Simulation summary

When tetragonal intermetallic MnNi₃Pd (space group I4mm, tetragonal) is calculated with HSEsol, the DOS near E_F (about ±0.2 eV) is 0.251 states/eV per atom, the spin polarization P close to the Fermi level is -17.25 % and the largest single-site spin moment (m_max) is 3.880 Bohr magnetons. When rhombohedral intermetallic Sc₄PdNi₃ (space group R3̄m, rhombohedral) (-1% biaxial strain in the (0001) plane) is calculated with DFT-r2SCAN, the DOS near E_F (about ±0.2 eV) is 0.652 states/eV per atom, the energy difference ΔE with respect to the unstrained lattice is 2.070 meV atom⁻¹ and the mean biaxial stress (tension positive) is -1.947 GPa. When trigonal intermetallic CaYLi₂In₂ (space group P3̄m1, trigonal) is calculated with vdW-DF2, the DOS near E_F (about ±0.2 eV) is 0.699 states/eV per atom. When tetragonal Ag₂BaGeSi (space group I4mm, tetragonal) is calculated with DFT-PBEsol, the DOS near E_F (about ±0.2 eV) is 0.362 states/eV per atom.